reaction of HOCl with SiH(OH)(GeH3)2 in water to give HCl and SiH(OH)(GeH3)(OGeH3), in pure water, 1 M undissociated molecules, continuum solvation only; LC-ωPBE-D3(BJ)/SMD//B3LYP-D4 (remark: checked against only a few measurements); Gibbs energy of reaction at 25 °C: -368.4 kJ/mol